formula, case, theory, remark, result
amorphous In-Ga-Zn oxide (In:Ga:Zn = 1:1:2), "O atom (neighbours Ga at 1.82 Å (which has 4 O), Zn at 1.90 Å (4 O), In at 2.10 Å (6 O)), defect-free, quenched sample 7, 1 eV broadening, energy scale calibrated to ZnO's measured peak", LAK with a full core hole on r2SCAN geometries, not checked against measurements; a learned potential made the glass, O K-edge absorption cross section at the 1st of 2 peaks 1.05 Mb; O K-edge XAS peak cross-section (peak 2 of 2) 0.64 Mb
amorphous In-Ga oxide (In:Ga = 1:5), "O atom (neighbours Ga at 1.94 Å (which has 5 O), Ga at 1.95 Å (5 O), In at 2.19 Å (6 O), In at 2.41 Å (5 O)), defect-free, quenched sample 1, 1 eV broadening, energy scale calibrated to ZnO's measured peak", r2SCAN with half a core hole, not checked against measurements; a learned potential made the glass, O K-edge absorption cross section at the 1st of 2 peaks 1.22 Mb; O K-edge XAS peak cross-section (peak 2 of 2) 1.11 Mb
amorphous indium gallium oxide with an atomic In:Ga ratio of 1:2, "O atom (neighbours Ga at 1.89 Å (which has 5 O), Ga at 2.07 Å (5 O), In at 2.09 Å (5 O), In at 2.22 Å (6 O); 3.97 Å from the defect) at an O vacancy (charge +2; the missing O was bonded to 2 In and 1 Ga; nearest metals Ga at 2.1 Å, In at 2.4 Å, In at 2.7 Å, Ga at 3.0 Å and Ga at 3.4 Å), 1 eV smearing, energy calibration from the experimental ZnO peak position", LAK with a full core hole on r2SCAN geometries, not checked against measurements; a learned potential made the glass, "O K-edge absorption cross section at the 1st of 4 peaks 1.09 Mb; O K-edge XAS peak cross-section (peak 2 of 4) 0.73 Mb; σ_peak (O K-edge XAS, peak 3 of 4) 0.72 Mb; σ_abs at the 4th of 4 O K-edge maxima 0.43 Mb"
amorphous indium zinc oxide with an atomic In:Zn ratio of 1:3, "O atom (neighbours Zn at 1.93 Å (which has 4 O), Zn at 1.97 Å (4 O), In at 2.15 Å (5 O), In at 2.24 Å (6 O)), defect-free, melt-quenched sample 6, broadened by 1 eV, energy scale aligned to the experimental peak of ZnO", r2SCAN with a full core hole, not checked against measurements; a learned potential made the glass, O K-edge absorption cross section at the 1st of 2 peaks 1.30 Mb; O K-edge XAS peak cross-section (peak 2 of 2) 0.35 Mb
amorphous indium gallium oxide with an atomic In:Ga ratio of 2:1, "O atom (of a hydroxyl; neighbours Ga at 1.92 Å (which has 4 O), Ga at 2.17 Å (5 O), In at 2.37 Å (6 O); H at 0.994 Å; 0.99 Å from the defect) at interstitial H (charge +1; as a hydroxyl; nearest metals Ga at 2.2 Å, Ga at 2.5 Å, In at 2.7 Å, In at 2.8 Å and Ga at 2.8 Å), 1 eV smearing, energy calibration from the experimental ZnO peak position", r2SCAN with a full core hole, not checked against measurements; a learned potential made the glass, O K-edge absorption cross section at the 1st of 2 peaks 1.31 Mb; O K-edge XAS peak cross-section (peak 2 of 2) 1.39 Mb
amorphous In-Zn oxide (In:Zn = 1:1), "O atom (neighbours Zn at 1.92 Å (which has 4 O), In at 2.08 Å (5 O), In at 2.10 Å (6 O), Zn at 2.41 Å (5 O)), defect-free, quenched sample 6, rearranged to a lower form, 1 eV broadening, energy scale calibrated to ZnO's measured peak", LAK with a full core hole on r2SCAN geometries, not checked against measurements; a learned potential made the glass, "O K-edge absorption cross section at the 1st of 3 peaks 0.98 Mb; O K-edge XAS peak cross-section (peak 2 of 3) 0.59 Mb; σ_peak (O K-edge XAS, peak 3 of 3) 0.40 Mb"
amorphous indium zinc oxide with an atomic In:Zn ratio of 1:5, "O atom (neighbours Zn at 1.93 Å (which has 4 O), Zn at 1.94 Å (4 O), Zn at 2.01 Å (5 O), Zn at 2.18 Å (5 O)), defect-free, melt-quenched sample 2, broadened by 1 eV, energy scale aligned to the experimental peak of ZnO", LAK with a full core hole on r2SCAN geometries, not checked against measurements; a learned potential made the glass, "O K-edge absorption cross section at the 1st of 3 peaks 1.04 Mb; O K-edge XAS peak cross-section (peak 2 of 3) 1.00 Mb; σ_peak (O K-edge XAS, peak 3 of 3) 0.46 Mb"
amorphous In-Ga-Zn oxide (In:Ga:Zn = 2:1:1), "O atom (neighbours In at 2.04 Å (which has 6 O), Zn at 2.09 Å (5 O), In at 2.23 Å (6 O), In at 2.26 Å (7 O)), defect-free, quenched sample 8, 1 eV broadening, energy scale calibrated to ZnO's measured peak", r2SCAN with a full core hole, not checked against measurements; a learned potential made the glass, "O K-edge absorption cross section at the 1st of 5 peaks 0.90 Mb; O K-edge XAS peak cross-section (peak 2 of 5) 0.60 Mb; σ_peak (O K-edge XAS, peak 3 of 5) 0.71 Mb; σ_abs at the 4th of 5 O K-edge maxima 0.72 Mb; σ_abs at the 5th of 5 O K-edge maxima 0.39 Mb"
amorphous In-Ga-Zn oxide (In:Ga:Zn = 2:1:3), "O atom (neighbours In at 2.12 Å (which has 6 O), In at 2.13 Å (6 O), In at 2.21 Å (6 O), In at 2.26 Å (6 O)), defect-free, quenched sample 7, 1 eV broadening, energy scale calibrated to ZnO's measured peak", r2SCAN with a full core hole, not checked against measurements; a learned potential made the glass, "O K-edge absorption cross section at the 1st of 3 peaks 1.22 Mb; O K-edge XAS peak cross-section (peak 2 of 3) 0.84 Mb; σ_peak (O K-edge XAS, peak 3 of 3) 0.71 Mb"
amorphous gallium zinc oxide with an atomic Ga:Zn ratio of 1:2, "O atom (neighbours Ga at 1.83 Å (which has 4 O), Ga at 1.83 Å (4 O), Ga at 2.08 Å (5 O)), defect-free, melt-quenched sample 1, broadened by 1 eV, energy scale aligned to the experimental peak of ZnO", r2SCAN with half a core hole, not checked against measurements; a learned potential made the glass, "O K-edge absorption cross section at the 1st of 4 peaks 1.08 Mb; O K-edge XAS peak cross-section (peak 2 of 4) 0.85 Mb; σ_peak (O K-edge XAS, peak 3 of 4) 0.90 Mb; σ_abs at the 4th of 4 O K-edge maxima 0.43 Mb"
a-In–Ga–Zn–O with cation ratio In:Ga:Zn = 1:4:1, "O atom (neighbours Ga at 1.84 Å (which has 4 O), In at 2.03 Å (5 O), Zn at 2.07 Å (5 O)), defect-free, melt-quenched sample 1, broadened by 1 eV, energy scale aligned to the experimental peak of ZnO", r2SCAN with half a core hole, not checked against measurements; a learned potential made the glass, "O K-edge absorption cross section at the 1st of 3 peaks 0.88 Mb; O K-edge XAS peak cross-section (peak 2 of 3) 0.97 Mb; σ_peak (O K-edge XAS, peak 3 of 3) 0.92 Mb"
amorphous indium zinc oxide with an atomic In:Zn ratio of 2:1, "O atom (of a hydroxyl; neighbours In at 2.13 Å (which has 6 O), In at 2.16 Å (6 O); H at 0.992 Å; 0.99 Å from the defect) at interstitial H (charge +1; as a hydroxyl; nearest metals In at 2.6 Å, In at 2.7 Å, In at 3.0 Å, In at 3.1 Å and In at 3.1 Å), 1 eV smearing, energy calibration from the experimental ZnO peak position", LAK with a full core hole on r2SCAN geometries, not checked against measurements; a learned potential made the glass; includes a lasting rearrangement of the glass, O K-edge absorption cross section at the 1st of 2 peaks 0.65 Mb; O K-edge XAS peak cross-section (peak 2 of 2) 1.40 Mb
a-In–Ga–Zn–O with cation ratio In:Ga:Zn = 2:3:1, "O atom (neighbours Ga at 1.86 Å (which has 4 O), In at 2.12 Å (6 O), In at 2.30 Å (6 O), Zn at 2.39 Å (5 O)), defect-free, melt-quenched sample 4, broadened by 1 eV, energy scale aligned to the experimental peak of ZnO", r2SCAN with half a core hole, not checked against measurements; a learned potential made the glass, "O K-edge absorption cross section at the 1st of 3 peaks 0.91 Mb; O K-edge XAS peak cross-section (peak 2 of 3) 1.13 Mb; σ_peak (O K-edge XAS, peak 3 of 3) 0.78 Mb"